Computed values

## adsorbed Si2H6 on amorphous SiO2 at an OH coverage of 4.1 groups per nm², associative (non-dissociative) adsorption at 0.69 nm⁻²
r2SCAN+rVV10 results
remark: this method missed its lab check; one small patch, and a learned potential made the glass; the surface is metastable, as it has a lower form
adsorption energy (negative if bound): -0.51 eV